Calculated properties

HSE06 (partly with r2SCAN force constants) + T-matrix and Boltzmann transport gives a substitutional Hf impurity at the Mg site (Hf_Mg) in rock-salt MgO (1 × 10²⁰ cm⁻³ defects in the +1 charge state, 1 unpaired electron each, excluding scattering by free carriers) (remark: the same calculation in r2SCAN missed its lab check on dopants that give free carriers; leaves out scattering by the defect's spin or reorientation) an average defect scattering rate of 2 THz phonons from mass contrast alone of 8.8 ns⁻¹, an average defect scattering rate of 3 THz phonons from mass contrast alone of 340 ns⁻¹, an average defect scattering rate of 4 THz phonons from mass contrast alone of 230 ns⁻¹, an average defect scattering rate of 6 THz phonons from mass contrast alone of 48 ns⁻¹, an average defect scattering rate of 8 THz phonons from mass contrast alone of 27 ns⁻¹ and an average defect scattering rate of 12 THz phonons from mass contrast alone of 22 ns⁻¹.

r2SCAN + T-matrix and Boltzmann transport predicts that Si on N's site in wurtzite GaN in P63mc (neutral, 1 unpaired electron, 1e20 defects/cm³) (remark: this method missed its lab check; leaves out scattering by the defect's spin or reorientation; the change in the bonds probably reaches beyond the atoms calculated) has an average defect scattering rate of 1 THz phonons from mass contrast alone of 0.0018 ns⁻¹, an average defect scattering rate of 1.5 THz phonons from mass contrast alone of 0.0091 ns⁻¹, an average defect scattering rate of 2 THz phonons from mass contrast alone of 0.029 ns⁻¹, an average defect scattering rate of 3 THz phonons from mass contrast alone of 0.16 ns⁻¹, an average defect scattering rate of 4 THz phonons from mass contrast alone of 0.66 ns⁻¹ and an average defect scattering rate of 6 THz phonons from mass contrast alone of 0.84 ns⁻¹.

r2SCAN + T-matrix and Boltzmann transport gives a substitutional La impurity at the B site (La_B) in zinc-blende BN (1×10²⁰ cm⁻³ of defects in the +2 charge state, neglecting phonon-carrier scattering) (remark: this method missed its lab check on dopants that give free carriers) an average defect scattering rate of 3 THz phonons from mass contrast alone of 4.1 ns⁻¹, an average defect scattering rate of 4 THz phonons from mass contrast alone of 24 ns⁻¹, an average defect scattering rate of 6 THz phonons from mass contrast alone of 1000 ns⁻¹, an average defect scattering rate of 8 THz phonons from mass contrast alone of 180 ns⁻¹, an average defect scattering rate of 12 THz phonons from mass contrast alone of 61 ns⁻¹ and an average defect scattering rate of 16 THz phonons from mass contrast alone of 56 ns⁻¹.

PBEsol (partly with r2SCAN force constants) + T-matrix and Boltzmann transport predicts that a substitutional Sc impurity at the C site (Sc_C) in 4H-SiC (4H host, Sc at a hexagonal C site (off-site relaxed, interstitial + vacancy-like), charge +3, 2 unpaired electrons, without free-carrier scattering, 1e20 defects per cm³) (remark: the same calculation in r2SCAN missed its lab check on dopants that give free carriers; leaves out scattering by the defect's spin or reorientation; from a small supercell, whose images affect the defect strongly) has an average defect scattering rate of 2 THz phonons from mass contrast alone of 0.12 ns⁻¹, an average defect scattering rate of 3 THz phonons from mass contrast alone of 0.70 ns⁻¹, an average defect scattering rate of 4 THz phonons from mass contrast alone of 2.7 ns⁻¹, an average defect scattering rate of 6 THz phonons from mass contrast alone of 30 ns⁻¹, an average defect scattering rate of 8 THz phonons from mass contrast alone of 80 ns⁻¹ and an average defect scattering rate of 12 THz phonons from mass contrast alone of 36 ns⁻¹.

HSE06 (partly with r2SCAN force constants) + T-matrix and Boltzmann transport gives Na on In's site in ZnInGaO4 in R3m (ordered model, neutral, 1e20 defects/cm³) (remark: the same calculation in r2SCAN missed its lab check; the real, disordered material conducts heat much less well) an average defect scattering rate of 0.5 THz phonons from mass contrast alone of 0.0094 ns⁻¹, an average defect scattering rate of 1 THz phonons from mass contrast alone of 0.14 ns⁻¹, an average defect scattering rate of 1.5 THz phonons from mass contrast alone of 0.70 ns⁻¹, an average defect scattering rate of 2 THz phonons from mass contrast alone of 1.5 ns⁻¹, an average defect scattering rate of 3 THz phonons from mass contrast alone of 12 ns⁻¹ and an average defect scattering rate of 4 THz phonons from mass contrast alone of 26 ns⁻¹.

PBEsol (partly with r2SCAN force constants) + T-matrix and Boltzmann transport predicts that a substitutional Mn impurity at the Sn site (Mn_Sn) in cassiterite (SnO₂) (charge q = 0, 2S = 3, n_def = 1×10²⁰ cm⁻³) (remark: the same calculation in r2SCAN missed its lab check; leaves out scattering by the defect's spin or reorientation) has an average defect scattering rate of 1.5 THz phonons from mass contrast alone of 0.26 ns⁻¹, an average defect scattering rate of 2 THz phonons from mass contrast alone of 0.91 ns⁻¹, an average defect scattering rate of 3 THz phonons from mass contrast alone of 7.0 ns⁻¹, an average defect scattering rate of 4 THz phonons from mass contrast alone of 28 ns⁻¹, an average defect scattering rate of 6 THz phonons from mass contrast alone of 31 ns⁻¹ and an average defect scattering rate of 8 THz phonons from mass contrast alone of 56 ns⁻¹.

PBEsol (partly with r2SCAN force constants) + T-matrix and Boltzmann transport gives a substitutional Bi impurity at the As site (Bi_As) in zinc-blende InAs (neutral point defects, number density 1·10²⁰ cm⁻³) (remark: the same calculation in r2SCAN missed its lab check; the host's gap nearly or wholly closes in this functional) an average defect scattering rate of 0.5 THz phonons from mass contrast alone of 0.12 ns⁻¹, an average defect scattering rate of 1 THz phonons from mass contrast alone of 8.0 ns⁻¹, an average defect scattering rate of 1.5 THz phonons from mass contrast alone of 15 ns⁻¹ and an average defect scattering rate of 2 THz phonons from mass contrast alone of 10 ns⁻¹.

HSE06 (partly with r2SCAN force constants) + T-matrix and Boltzmann transport predicts that a substitutional Mo impurity at the Ga site (Mo_Ga) in beta-Ga₂O₃ (tetrahedral Ga site, charge state +1, 2 unpaired electrons, free-carrier scattering excluded, 1×10²⁰ cm⁻³ defects) (remark: the same calculation in r2SCAN missed its lab check on dopants that give free carriers; leaves out scattering by the defect's spin or reorientation) has an average defect scattering rate of 1.5 THz phonons from mass contrast alone of 0.065 ns⁻¹, an average defect scattering rate of 2 THz phonons from mass contrast alone of 0.28 ns⁻¹, an average defect scattering rate of 3 THz phonons from mass contrast alone of 2.1 ns⁻¹, an average defect scattering rate of 4 THz phonons from mass contrast alone of 9.8 ns⁻¹ and an average defect scattering rate of 6 THz phonons from mass contrast alone of 9.4 ns⁻¹.